First-principles data

monoclinic Ga5P2As2Sb (Cm, #8), neutral antisite Sb on the As sublattice (site 1 of 2), 30-atom simulation cell by PBEsol+D3(BJ) → theoretical E_LUMO − E_HOMO 0.000 eV
CdZnTe2 (I-42d), (110) surface, 4.4 Å film by HSE06 hybrid DFT → valence band maximum below the vacuum level 5.86 eV
monoclinic Sn4In3SbSe10 (Pm, #6) by DFT (PBEsol) → DOS near E_F (about ±0.4 eV) 0.281 states/eV per atom, formation energy referenced to the Cm phases of Sn2Sb2Se5 and Sn2In2Se5 3.232 meV per atom
Re3Co, (10-10) film, about 9 Å thick, with W for the outermost Re by DFT (PBE) → DOS near E_F (about ±0.2 eV) 1.115 states/eV per atom
monoclinic TiPdSi2 (P21/m, #11), (0 1 0) surface, d_slab = 3.5 Å by DFT (PBE) → work function Φ 4.57 eV
Cd4HgS5 (I-4m2), (100) surface, 4.2 Å film by LAK → theoretical E_g (direct) 2.153 eV
orthorhombic ordered TiGa0.75Al0.25 (Pmmm, #47) by DFT (PBE) → DOS near E_F (about ±0.4 eV) 0.739 states/eV per atom
rhombohedral KCrS2 (R-3m, #166), neutral S self-interstitial, 28-atom simulation cell by DFT (PBE) → net spin magnetic moment per cell 21 μB, highest spin magnetic moment among all atomic sites 2.957 μB